Computed values

| Compound | Case | Method | Remark | Result |
|---|---|---|---|---|
| As vacancy near the interface of In0.5Al0.5As strained in-plane to the In0.5Ga0.5As(001) lattice | 0.7 Å into the In0.5Ga0.5As from interface 1, at a site bonded to 1 Al + 1 Ga + 2 In | DFT-HSE06 | one site in one model; one charge is only metastable; this method missed its lab check | ε_vert(+1→0) − E_VBM(In0.5Ga0.5As) 1.20 eV; reorganisation energy released in charge state 0 after vertical charge transition from +1 0.43 eV; ε_vert(0→+1) − E_VBM(In0.5Ga0.5As) 0.37 eV; reorganisation energy released in charge state +1 after vertical charge transition from 0 0.41 eV; configuration-coordinate difference ΔQ between the +1 and 0 charge states 5.8 amu^½ Å |
| interface-adjacent As vacancy in the Al2O3/In0.5Ga0.5As(001) heterostructure with a cation-terminated In0.5Ga0.5As surface | 2.0 Å into the In0.5Ga0.5As from interface 1, the upper cation-terminated (001) face of In0.5Ga0.5As against Al2O3, at a site bonded to 2 Ga + 2 In | DFT-HSE06 | one site in one model; one charge is only metastable; includes a wider rearrangement of the stack; this method missed its lab check; includes rebonding | ε_vert(-2→-1) − E_VBM(In0.5Ga0.5As) 0.89 eV; reorganisation energy released in charge state -1 after vertical charge transition from -2 1.05 eV; configuration-coordinate difference ΔQ between the -1 and -2 charge states 41.4 amu^½ Å |
| P replacing In near the interface between pseudomorphic In0.5Ga0.5As and the InP(001) substrate | 6.8 Å into the InP from interface 1, at a site bonded to 4 P | DFT-HSE06 | one site in one model; one charge is only metastable; this method missed its lab check; includes rebonding | ε_vert(-1→0) − E_VBM(In0.5Ga0.5As) 0.89 eV; reorganisation energy released in charge state 0 after vertical charge transition from -1 0.38 eV; configuration-coordinate difference ΔQ between the 0 and -1 charge states 10.2 amu^½ Å |